Cu3TaSeS3 in R3m by DFT (LDA) (remark: doubtful: it includes the strain energy of another functional's geometry) -> ΔH_f -0.60 eV atom⁻¹
Ni2Al5 in R-3m by DFT (LDA) -> ΔH_f -0.28 eV atom⁻¹